Task: estimate the DFT (PBEsol) result for In<sub>2</sub>AuAg<sub>3</sub>Ba<sub>3</sub> [Cm].
Answer: density of states within about 0.4 eV of the Fermi level 0.661 states/eV per atom and energy of mixing from Ba3Au4In2 and Ba3Ag4In2 in the C2/m structure -6.108 meV/atom

Task: estimate the DFT (r2SCAN) result for Y2GaSnGe [Cm].
Answer: density of states within about 0.4 eV of the Fermi level 0.463 states/eV per atom, shear modulus (Hill average) 36.53 GPa, Young's modulus (Hill average) 93.91 GPa, energy of mixing from Y2GaGe2 and Y2GaSn2 in the Immm structure 20.86 meV/atom, Poisson's ratio (Hill average) 0.285 and longitudinal speed of sound in a polycrystal 4.433 km/s

Q: What does DFT (PBEsol) give for the Hf<sub>Au</sub> defect in purple plague (Al<sub>2</sub>Au) (6.25% Hf doping) (remark: doubtful: the k-mesh, or the interpolation on it, may be too coarse)?
A: The density of states within about 0.4 eV of the Fermi level is 0.312 states/eV per atom.

Task: estimate the MS-B86bl result for a neutral La-on-In antisite in CaLaRh4In2 [P-6m2] (32-atom cell).
Answer: density of states within about 0.4 eV of the Fermi level 0.698 states/eV per atom

Task: estimate the LAK result for Ru<sub>2</sub>TaMg [Fm-3m].
Answer: density of states within about 0.4 eV of the Fermi level 0.718 states/eV per atom

Q: What does TM give for the V<sub>Nb</sub> (q = 0) defect in AuNbHf [P4/nmm] (supercell of 24 atoms)?
A: The density of states within about 0.4 eV of the Fermi level is 0.758 states/eV per atom.

Task: estimate the DFT-LDA result for the Hf<sub>Ta</sub> defect in Mo<sub>2</sub>WTa<sub>2</sub>Si<sub>3</sub> [C2/c] (1 out of 8).
Answer: density of states within about 0.4 eV of the Fermi level 0.515 states/eV per atom

Task: estimate the mBEEF result for the Au<sub>Ru</sub> defect in InRuNb<sub>6</sub> [Pm-3] (1 out of 4).
Answer: density of states within about 0.4 eV of the Fermi level 0.875 states/eV per atom